{"formula": "reaction Ti(CH3)2Cp2* → Ti(cyclo[CCHCHCHCH])(CH3)2(Cp)* + H* on N/Ti-terminated TiN(100)", "xc": "harmonic transition-state theory on RPBE//rev-vdW-DF2", "remark": "the reactant is unbound in this method, so this means little", "log10(k_f/s⁻¹) at 200 °C": -5.1, "log10(k_f/s⁻¹) at 300 °C": -2.2, "log10(k_f/s⁻¹) at 400 °C": -0.1}
{"formula": "the gas-phase dissociative ionization e⁻ + MgH(NEt2) → Mg(NEt2)⁺ (rearranged) + H + 2 e⁻", "xc": "PBE0-D3(BJ)//ωB97X-D3(BJ)", "remark": "not checked against measurements", "E_th (thermochemical, 0 K) [eV]": 9.46}
{"formula": "Zr in place of one Al atom in the top plane of the Al/Co-terminated CoAl(110) surface", "xc": "r2SCAN+rVV10 on rescaled rev-vdW-DF2 geometries", "remark": "the same calculation in rev-vdW-DF2 missed its lab check on pure metals; the slab may have a lower magnetic state", "E_sub (Zr replacing Al, solid Zr and Al as references) [eV]": -0.07, "solute segregation energy (zero at the corresponding site 4.1 Å deep, negative where this site is more stable) [eV]": -1.29}
{"formula": "hydroxyl-covered (0001) face of alpha-Al2O3 bearing 15.3 bridged OH groups per square nanometre", "case": "C atom (in C7H11NZr; bonded to 3 H and N; one of 2 alike) of the adsorbed product of the step O-H* + O-Zr(C5H5)(NMe2)2* → (O)2Zr(C5H5)(NMe2)* + HNMe2 (earlier: ZrCp(NMe2)3 binds at O-H and loses NMe2 as HNMe2), at a coverage of 0.73/nm²", "xc": "r2SCAN ΔSCF on r2SCAN+rVV10 geometries", "remark": "its lab check passed, but had no case like this; the product may have lower forms", "C 1s binding energy (referenced to the vacuum level of the adsorbate-free surface, calibrated to one measured line) [eV]": 289.46}
{"formula": "V_O with added H near the a-Al2O3/a-SiO2 interface", "case": "2.6 Å deep in a-Al2O3, measured from interface 1", "xc": "r2SCAN", "remark": "one site in one model; includes a wider rearrangement of the stack; a lower structure may be missing; not checked against measurements", "binding energy of H relative to interstitial H at 2.1 Å into the amorphous Al2O3, positive for bound, E_F at the a-Al2O3 midgap [eV]": 0.97}
{"formula": "amorphous indium gallium zinc oxide with an atomic ratio of In:Ga:Zn = 3:1:1", "case": "O atom (bonded to 3 In and 1 Zn; 3.01 Å from the defect) at an O vacancy holding one H (charge +1; as H on metal; the missing O was bonded to 3 In and 1 Zn; nearest metals In at 2.1 Å, In at 2.2 Å, Zn at 2.6 Å, In at 2.7 Å and Zn at 2.9 Å)", "xc": "HSE06 on r2SCAN geometries", "remark": "such values missed their lab check; a learned potential made the glass", "¹⁷O NMR quadrupolar coupling parameter C_Q [MHz]": 2.89}
{"formula": "MgO", "sg": "#225", "case": "substitutional Pd impurity at the Mg site (Pd_Mg), charge 0, spin 1, about Oh symmetry, nucleus: Mg with 6 O at 2.10 to 2.11 Å, 2.98 Å from the atom with the most spin, mean of 12 alike", "xc": "PBEsol on HSE06 geometries", "²⁵Mg nuclear quadrupole coupling constant [MHz]": 1.23, "atomic spin population (Voronoi partitioning) [electrons]": -0.002}
{"formula": "bare Ge(100), with buckled dimers (p(2×2))", "case": "O atom (bonded to C and Si; one of 3 alike) of intact adsorbed Si(OEt)4, coverage 0.78 per nm²", "xc": "r2SCAN+rVV10", "interatomic distance between bonded O and C atoms [Å]": 1.44, "interatomic distance between bonded O and Si atoms [Å]": 1.61, "z coordinate relative to the highest non-hydrogen atom of the slab without adsorbate [Å]": 3.4}
{"formula": "an O vacancy holding one H in amorphous In-La oxide (In:La = 5:1)", "case": "mean over sites, Fermi level at the conduction band minimum, against ½O2 and ½H2", "xc": "HSE06", "remark": "a learned potential made the glass; not checked against measurements; some of its traps are shallow in r2SCAN, and may ionise in a larger cell", "formation energy in charge state -1 [eV]": 4.53}
{"formula": "AlSb", "sg": "F-43m", "case": "recoiling Al atom, bonded to 4 Sb, 144-atom cell at 0 K, kicked about 3° off [110], 38° from pointing at a bonded neighbour, on a line that passes 0.2 Å from the Al atom 4.4 Å ahead, one trajectory after a recoil of 11.9 eV", "xc": "r2SCAN molecular dynamics", "PKA displacement magnitude Δr(t = 3.67 fs) [Å]": 0.34, "PKA displacement magnitude Δr(t = 4.92 fs) [Å]": 0.45, "PKA displacement magnitude Δr(t = 7.47 fs) [Å]": 0.67, "PKA displacement magnitude Δr(t = 11.6 fs) [Å]": 1.00, "PKA displacement magnitude Δr(t = 16.24 fs) [Å]": 1.32, "PKA displacement magnitude Δr(t = 24.18 fs) [Å]": 1.81}
{"formula": "gaseous GaCl2(OPh)", "case": "name: dichloro(phenoxo)gallium", "xc": "binary-encounter-Bethe (BEB) theory on G0W0 levels//ωB97X-D3(BJ)", "remark": "not checked against measurements", "total ionization cross section at an incident electron energy of 70 eV [Å²]": 24.0, "total ionization cross section at an incident electron energy of 100 eV [Å²]": 23.5, "total ionization cross section at an incident electron energy of 200 eV [Å²]": 18.9, "total ionization cross section at an incident electron energy of 500 eV [Å²]": 11.4, "total ionization cross section at an incident electron energy of 1000 eV [Å²]": 7.03}
{"formula": "the reaction SiHBr2* → SiBr2* + H* on Si-terminated Mo5Si3(110)", "xc": "RPBE//rev-vdW-DF2", "remark": "not checked against measurements", "reaction energy with each species adsorbed separately [eV]": -0.12}
{"formula": "amorphous In-Zn oxide (In:Zn = 1:2)", "case": "O atom (bonded to 1 In and 3 Zn; 3.11 Å from the defect) at interstitial H (charge -1; as a hydroxyl; nearest metals Zn at 2.3 Å, Zn at 2.4 Å, In at 2.8 Å, Zn at 3.0 Å and In at 3.0 Å)", "xc": "r2SCAN", "remark": "not checked against measurements; a learned potential made the glass; it may ionize in a larger cell; metals trap two of the electrons, and in HSE06 such forms are almost never as stable as charge +1; without the cell's charged background, about 0.2 eV higher per unit of positive charge; with the core hole its sign may differ", "initial-state O 1s core-level binding energy shift relative to the O average in the defect-free film [eV]": 0.19, "O 1s binding energy shift without final-state effects, relative to the same atom in the absence of the defect [eV]": -0.01}
{"formula": "Cu", "sg": "#225", "case": "randomly distributed substitutional Br on Cu sites, defect-to-lattice-site ratio 5.8:100", "xc": "PBEsol", "minimum interatomic distance r_min for Br-Br pairs [Å]": 2.95, "shortest Br–Cu distance [Å]": 2.40, "minimum interatomic distance r_min for Cu-Cu pairs [Å]": 2.29}
{"formula": "zinc-blende GaAs", "sg": "F-43m", "case": "interstitial Co, charge +1, spin 1, about Td symmetry, nucleus: As with 4 Ga at 2.47 to 2.49 Å and 1 Co at 2.83 Å, 2.83 Å from the atom with the most spin, mean of 6 alike", "xc": "HSE06", "⁷⁵As nuclear quadrupole coupling constant [MHz]": 30.5, "EFG asymmetry parameter η": 0.13, "atomic spin population (Voronoi partitioning) [electrons]": 0.000, "s contribution to the site's PAW-sphere spin magnetisation [electrons]": 0.003, "net p-electron spin within the atom's projector augmented-wave sphere [electrons]": -0.001, "d contribution to the site's PAW-sphere spin magnetisation [electrons]": 0.001}
{"formula": "stepped Al(100) surface with a single Ti adatom at a close-packed step", "xc": "PBEsol", "remark": "the adatom is metastable, as it's lower once it enters or rearranges the surface", "E_step − E_terrace (adatom at the lower step edge) [eV]": -0.621}
{"formula": "adsorbate-free Ir (111) facet", "case": "C atom (in C6H18N3Si; bonded to 3 H and N; C-N 1.48 Å; one of 5 alike) of reacted SiH(NMe2)3 (split into C6H18N3Si (on Ir) and H (on Ir)), at a coverage of 0.98/nm²", "xc": "PBEsol ΔSCF on r2SCAN+rVV10 geometries", "remark": "not checked against measurements; other products may be lower", "C 1s CLS (ref.: C bonded to 3 H and N in SiH(NMe2)3 gas, WF of adsorbate-free surface added) [eV]": -0.09}
{"formula": "third transition state in the aqueous cleavage of the Si-O bond of SiF3-OSi(OH)3 (a cluster model of SiO2) by acetic acid", "case": "3 further explicit waters, etchant at 1 mol/L, associative path; at this point: Si-O breaks and H transfer", "xc": "ωB97M-V/SMD//B3LYP-D4", "WBI of the Si–O bond to the leaving group": 0.04, "IAO-derived charge of the silicon center [e]": 2.02, "partial charge on the leaving oxygen from intrinsic atomic orbital analysis [e]": -0.92}
{"formula": "layered hexagonal (held flat) ZnO with Li on 16.7% of the cation sites and Al on 16.7% of the cation sites", "case": "stress-free, one quasi-random Zn32Li8Al8O48 cell", "xc": "r2SCAN", "remark": "not checked against measurements", "relative energy with respect to the wurtzite phase [meV per formula unit]": 76.7}
{"formula": "an O vacancy with added F near the interface of amorphous SiO2 on monolayer MoS2", "case": "1.8 Å into the amorphous SiO2 from interface 1", "xc": "HSE06+D3(BJ)", "remark": "one site in one model; one charge is only metastable; includes a wider rearrangement of the stack; this method missed its lab check", "trap energy above the valence band of 1L MoS2, 0/-1 transition [eV]": 2.60}
{"formula": "monoclinic ZrO2", "sg": "P21/c", "case": "Al on Zr's site next to Cl on O's site, in its lowest form at each charge", "xc": "HSE06", "remark": "the supercell may bias an open shell's anisotropy; unreliable, as a carrier is only weakly bound; not checked against measurements", "defect level E(0/-1) − E_v, hydrostatic strain with ΔV/V₀ = -1.5% [eV]": 5.142, "defect level E(0/-1) − E_v, hydrostatic strain with ΔV/V₀ = +1.5% [eV]": 5.090, "(0/-1) charge transition level above the VBM at -2% biaxial strain in the (001) plane [eV]": 5.273, "(0/-1) charge transition level above the VBM at +2% biaxial strain in the (001) plane [eV]": 5.013, "thermodynamic transition level ε(0/-1) relative to the valence band maximum, uniaxial stress along [100] giving -1% strain [eV]": 5.151, "thermodynamic transition level ε(0/-1) relative to the valence band maximum, uniaxial stress along [100] giving +1% strain [eV]": 5.066}
{"formula": "metathesis reaction HfHF3 + AlH3 → HfH2F2 + AlH2F in the gas phase", "xc": "CCSD(T)//ωB97X-D3(BJ)", "remark": "not checked against measurements", "molar reaction enthalpy Δ_rH at T = 298 K [kJ/mol]": 41.7}
{"formula": "Cl substituting for Si at the coincidence interface of tetragonal MoSi2(110) with Ru(0001)", "case": "A = 1.24 nm² per solute, coincidence lattice of 7:19 surface meshes, azimuthal rotation 4.2°, Ru strained by 1.6% and 1.3%", "xc": "r2SCAN", "remark": "this method missed its lab check; an idealized interface, with no sites tried inside the Ru; the conductor would break within itself first", "Δ(2γ_int) per solute atom in the Rice-Wang model, solute on the MoSi2 fracture surface (negative = embrittling) [eV]": -3.31, "solute-induced change in the work of separation per unit area, with the solute left on the MoSi2 fracture surface [J/m2]": -0.43}
{"formula": "am-InGaZnO4", "case": "Zn atom (bonded to 3 O; to 4 O without the defect; 1.72 Å from the defect) at an O vacancy holding one H (charge -1; as H on metal; the missing O was bonded to 1 In, 1 Ga and 1 Zn; nearest metals Zn at 1.7 Å, In at 1.9 Å, Ga at 2.3 Å, Ga at 2.6 Å and Ga at 3.1 Å)", "xc": "r2SCAN", "remark": "such values missed their lab check; a learned potential made the glass; it may ionize in a larger cell; metals trap two of the electrons, and in HSE06 such forms are almost never as stable as charge +1", "⁶⁷Zn quadrupolar coupling constant C_Q [MHz]": 10.5, "EFG asymmetry parameter η": 0.57}
{"formula": "amorphous gallium-zinc oxide (2:1 Ga:Zn)", "case": "O atom (bonded to 2 Ga and 1 Zn; 2.55 Å from the defect) at an O vacancy holding two H (charge 0; as two H on metals; the missing O was bonded to 2 Ga and 2 Zn; nearest metals Ga at 2.2 Å, Ga at 2.4 Å, Zn at 2.5 Å, Zn at 2.6 Å and Ga at 3.6 Å)", "xc": "HSE06 on r2SCAN geometries", "remark": "such values missed their lab check; a learned potential made the glass", "¹⁷O NMR quadrupolar coupling parameter C_Q [MHz]": 4.95}
{"formula": "reaction Ru(acac)3* → Ru(acac)2* + acac* on Al-terminated RuAl(100) precovered with 14.9 Al per nm²", "case": "1.61 nm² cell, acac: acetylacetonate", "xc": "RPBE//rev-vdW-DF2", "remark": "the layer is metastable", "E_TS − E_IS, with the adsorbed reactant as initial state [eV]": 0.11, "apparent activation barrier, referenced to the gas-phase reactant [eV]": -0.68}
{"formula": "the reaction CF2C(O)CC(CF2)O* → CF2C(O)CC(CF)O* + F* on Al/Cu-terminated η2-CuAl(001) (axes b < c < a)", "xc": "RPBE//rev-vdW-DF2", "remark": "the saddle has no imaginary mode on a rigid slab", "E_TS − E_IS, with the adsorbed reactant as initial state [eV]": 0.41}
{"formula": "nitrogen vacancy near the SiO2/GaN(1-100) interface", "case": "1.7 Å into the GaN from interface 1, site bonded to 4 Ga", "xc": "r2SCAN", "remark": "one site in one model; one charge is only metastable; the defect moves or rebonds away from this site; includes a wider rearrangement of the stack; the same calculation in HSE06 missed its lab check", "E_t − E_v (+1/-1), GaN [eV]": 2.86}
{"formula": "amorphous indium-zinc oxide (2:1 In:Zn)", "case": "In atom (bonded to 5 O; 3.00 Å from the defect) at interstitial H (charge -1; as a hydroxyl; nearest metals Zn at 2.4 Å, In at 2.8 Å, In at 2.9 Å, In at 3.0 Å and In at 3.1 Å)", "xc": "HSE06 on r2SCAN geometries", "remark": "such values missed their lab check, which had only other elements; a learned potential made the glass; metals trap two of the electrons, and in HSE06 such forms are almost never as stable as charge +1", "indium-115 quadrupolar coupling C_Q [MHz]": 402}
{"formula": "β-Si3N4", "sg": "#176", "case": "substitutional Tc impurity at the Si site (Tc_Si), charge 0, spin 1/2, about Cs symmetry, nucleus: Si with 4 N at 1.71 to 1.75 Å, 3.01 Å from the atom with the most spin, mean of 2 alike", "xc": "DD-PBE0 on HSE06 geometries", "atomic spin population (Voronoi partitioning) [electrons]": 0.004}
{"formula": "sinoite (Si2N2O)", "case": "B-N pair (B_Si–N_O), charge -1, spin 1/2, about C1 symmetry, nucleus: N with 1 B at 1.60 Å and 2 Si at 1.71 Å, 2.52 Å from the atom with the most spin", "xc": "DD-PBE0 on HSE06 geometries", "¹⁴N isotropic hyperfine coupling constant [MHz]": 5.84, "dipolar hyperfine coupling T of ¹⁴N (A∥ = A_iso + 2T) [MHz]": 1.98, "¹⁴N quadrupole coupling constant e²qQ/h [MHz]": -2.39, "atomic spin population (Voronoi partitioning) [electrons]": 0.032}
{"formula": "intermediate formed when ZrF4 undergoes gas-phase ligand exchange with BCl3 to yield ZrClF3 and BCl2F", "case": "singlet state, old and new bonds both present", "xc": "ωB97X-D3(BJ)", "distance between the B and F atoms that become bonded in the reaction [Å]": 1.43, "B–F Mayer BO (bond made in the reaction)": 0.91}